Simulation summary

[RPBE ΔSCF on r2SCAN+rVV10 geometries] Ru(0001) fully covered with fcc-site H, surface Ru atom (bonded to 2 H and 9 Ru; level with the adsorbate-free surface's top heavy atom; one of 3 alike) beside reacted SiMe3(NEt2) (turned into C7H20NSi (with H from the slab, with no bond to the surface)), adsorption density 0.99 nm⁻² (remark: its lab check passed, but had no case like this; other products may be lower): Ru 3d5/2 BE (vs. EF, one-point calibration to experiment) = 279.73 eV, Ru 3d5/2 core-level shift with respect to the substrate line = -0.26 eV
[RPBE ΔSCF on r2SCAN+rVV10 geometries] pristine RuAl (110) facet, surface Ru atom (bonded to 6 Al and 4 Ru, and to Sn of the adsorbate; level with the adsorbate-free surface's top heavy atom) beside reacted Sn(NMe2)4 (split into C6H18N3Sn (on Al and Ru) and C2H6N (on Al and Ru)), adsorption density 1.00 nm⁻² (remark: its lab check passed, but had no case like this; its calibration, in a metal, may not carry over; other products may be lower): Ru 3d5/2 BE (vs. EF, one-point calibration to experiment) = 278.82 eV